Compound; Space group; System; Method; Remark; Equilibrium activation energy Q for diffusion via Ti vacancies in the Ti-rich limit, measured from its lowest-energy site [eV]; Q (V_Ti mechanism, equilibrium, B-rich, from the most stable site) [eV]
TiB2; P6/mmm; dissolved Mn, rich limits set by the pure elements or spontaneous vacancies, ignoring other compounds; RPBE on r2SCAN geometries; "the same calculation in r2SCAN missed its lab check; may not be converged with the cell's size; this route is in doubt"; 9.97; 6.87